Computed values

[PET-MAD-S 1.6 (machine-learned potential)] rubidium fluosilicate (Rb₂SiF₆) in Fm3̄m, #225, uniaxial strain ∥ [111]: -1%: atomic volume = 16.4 Å^3/atom
[PBEsol] PbGe3S4 in Cm: harmonic average of the effective mass of holes over crystal directions = 0.300 m0